Calculated properties

Compound & Space group & Method & Remark & ΔH$_f$ [eV atom⁻¹] \\
\hline
AsB$_3$PSb & P3m1, No. 156 & HSE06 & doubtful: it includes the strain energy of another functional's geometry & 0.02 \\
NbRhZn & I4mm & PET-OMat-S (machine-learned potential) & - & -0.29 \\